Calculated properties

Calculations on trigonal calcium hydroxide in P3̄m1 with r2SCAN+rVV10 yield a ΔHf of -2.05 eV per atom. When it is measured, the formation enthalpy is -986.09 kJ/mol, or -2.044 eV/atom (single crystal, 298.15 K, solution calorimetry).

Calculations on hexagonal PdSrAs in P6₃/mmc with r2SCAN yield a ΔHf of -1.08 eV per atom.

Calculations on tetragonal Al₈Cu₄Lu in I4/mmm with r2SCAN yield a ΔHf of -0.32 eV per atom.

Calculations on α-Sr3(PO4)2 in R-3m with r2SCAN+rVV10 yield a ΔHf of -3.23 eV per atom. Measurements on it find a formation enthalpy of -4129 kJ/mol (298 K).

Calculations on triclinic OsSn₁₁Ba₄O₁₆ in P1 with HSEsol yield a ΔHf of -1.61 eV per atom.

With HSE06, we obtain for rhombohedral ordered Mg₀.₈Zn₀.₂O in R3̄m a ΔHf of -2.52 eV per atom.

Calculations on cubic Ir₇La in Fm3̄m with r2SCAN yield a ΔHf of -0.01 eV per atom.

With r2SCAN+rVV10, we obtain for tetragonal La₅CS₄ in I4/m a ΔHf of -2.03 eV per atom.

Calculations on monoclinic Bi₈Ag₇NaK₈Cl₄₀ in C2 with HSEsol yield a ΔHf of -1.25 eV per atom.

Calculations on cubic SnAuMn in F4̄3m with r2SCAN yield a ΔHf of -0.26 eV per atom.

Calculations on trigonal Bi₂SbTe₃ in P3̄m1 with r2SCAN+rVV10 yield a ΔHf of -0.22 eV per atom.

With r2SCAN, we obtain for tetragonal trimanganese silicide in I4mm a ΔHf of -0.22 eV per atom. In experiments on Mn3Si (Fm-3m), the formation enthalpy is -136.8 kJ/mol.

With r2SCAN, we obtain for orthorhombic Ga₉Co₂Er₃ in Immm a ΔHf of -0.54 eV per atom.

With r2SCAN, we obtain for ZrSi2-type LuGe₂ a ΔHf of -0.59 eV per atom.

With r2SCAN+rVV10, we obtain for KCu3Te2 in C2/m a ΔHf of -0.38 eV per atom.

Calculations on cubic AgGe₆₃ in P4̄3m with r2SCAN yield a ΔHf of 0.03 eV per atom.

With r2SCAN, we obtain for cuprite (cuprous oxide) a ΔHf of -0.49 eV per atom. When it is measured, the formation enthalpy is -169 kJ/mol (298 K).

Calculations on monoclinic W₂BaO₆ in C2/m with r2SCAN yield a ΔHf of -2.55 eV per atom.

With r2SCANh, we obtain for monoclinic Zn₁₁GeMo₁₂O₄₈ in C2 a ΔHf of -1.95 eV per atom.

Calculations on tetragonal Sc₅Sb₄S in I4/mmm with r2SCAN yield a ΔHf of -1.27 eV per atom.

With r2SCAN, we obtain for triclinic Sn₁₆Zn₁₅TcAs₂₄N₈ in P1 a ΔHf of -0.10 eV per atom.

With r2SCAN, we obtain for cubic Pd₈B in Fm3̄m (non-spin-polarized) a ΔHf of -0.13 eV per atom.

With r2SCAN+rVV10, we obtain for orthorhombic RuLa₄ in Pnma a ΔHf of -0.14 eV per atom.

With r2SCAN+rVV10, we obtain for KZr2Te6 in Immm a ΔHf of -0.96 eV per atom.